a free-standing (10-10) film of 6 cation layers cut from wurtzite (P63mc) ZnO (2×1 cell, bare, doped with 1 Be for Zn per 34 Å² cell, dopants in the outermost cation layer) was studied in r²SCAN+rVV10 (remark: not checked against measurements), where its mean Be ECoN equals 2.8, its mean Be bond distance equals 1.576 angstrom, its avg. Be partial charge (Bader) equals 1.72 e and its mean Δ(bond vector) far from dopants equals 0.01 angstrom.